First-principles data

[phonons alone in PBEsol, with the spins held in order, at 300 K] MnCo3Ga4 (P4/mmm, no. 123): phonon-limited mean free path of electrons at 300 K = 21.8 nm, phonon-limited resistivity at 300 K = 10.95 μΩ cm
[HSE] BaAlSi5O2N7 (P1): static permittivity = 13
[Boltzmann equation in r2SCAN] Ca2ZnSe2S (Cmc21, no. 36): share of the lattice thermal conductivity that is tunnelling between modes at 300 K by the Boltzmann equation in r2SCAN = 12.25 %, ratio of the lattice thermal conductivity in r2SCAN at 300 K in the best direction to that in the worst = 1.42, lattice thermal conductivity in r2SCAN at 300 K in the worst direction = 1.56 W/(m K), mean width of the phonons, as a share of their frequency, in r2SCAN at 300 K = 5.4 %, mean lattice thermal conductivity at 300 K by the Boltzmann equation in r2SCAN = 1.95 W/(m K)
[r2SCAN with independent particles and HSE06's gap] chalcopyrite InGaP2, gap: HSE06, wavelength: 775, thickness: 500: spread of the onset of absorption between polarisations = 0.01 eV, absorption coefficient at 775 nm = 0.00 per μm, limiting solar efficiency of a film 500 nm thick = 21.3 %, electronic permittivity by independent particles = 9.07